Computed values

C substituting for O (CO) in A-La2O3 (μ_tot(q = +4) = 0 μB, μ_tot(q = +3) = 1 μB, q = +4 in a metastable atomic configuration) was studied in DFT-HSE06 (remark: one charge is never the lowest (negative U); such energies were too low in their lab check), where its E_em^vert (e⁻ capture, initial q = +4) equals 1.27 eV and its vertical excitation energy from the defect level to the CBM, initial charge state +3 equals 3.85 eV. gaseous MnCp(CO)(PH3)⁺ (sextet, cation of: carbonyl(cyclopentadienyl)(phosphine)manganese) was studied in B2GP-PLYP-D3(BJ)//ωB97X-D3(BJ) (remark: a ground state's spin is unsure), where its electronic energy difference E(quartet) − E(sextet) equals 0.09 eV. Within DFT-PBEsol, Ni replacing Cu at the Σ5 [001](210) symmetrical tilt boundary of fcc Cu (0.14 nm² of boundary per Ni atom, tensile test along the boundary normal at T = 0 K, in-plane lattice constants held fixed, 30-site bicrystal, shortest in-plane dimension 3.6 Å, boundary separation 12 Å) (remark: not checked against measurements; the boundary hardly binds this guest, so it's unlikely to reach this coverage; usually a few % past an instability) is found to have a σ_ideal (peak normal tensile stress) of 20.7 GPa. Within r2SCAN+rVV10, the removal of one surface atom as Pd(g) on Pd(111) slab, initially bare, with Cl surface coverage of 1.3 atoms per square nanometre (0.79 nm² surface cell) (remark: not checked against measurements; an upper bound; its electronic state is in doubt; r2SCAN+rVV10's magnetism here may be an artefact) is found to have a minimum removal energy over the sites sampled, any ligands coming from the surface of 5.37 eV.